Calculations on initially bare Si0.5Ge0.5(100), with buckled dimers (p(2×2)), after adsorbing 13.1 Br per nm² (surface area of 1.23 nm² per cell) with HSE06//r2SCAN+rVV10 (remark: a rebuilt layer, which a real surface needn't reach; one random arrangement of the alloy; r2SCAN+rVV10 missed its lab check on level shifts) yield a highest occupied state of the slab's upper half relative to the vacuum level of -6.25 eV and a LUMO level of the upper half of the slab relative to vacuum of -4.50 eV.

Calculations on AlN(10-10), with one F on each top Al and one H on each top N, after replacing 2.2 N per nm² by 3 F each (surface area of 0.93 nm² per cell) with HSE06//r2SCAN+rVV10 (remark: a rebuilt layer, which a real surface needn't reach) yield a highest occupied state of the slab's upper half relative to the vacuum level of -7.98 eV and a LUMO level of the upper half of the slab relative to vacuum of -3.14 eV.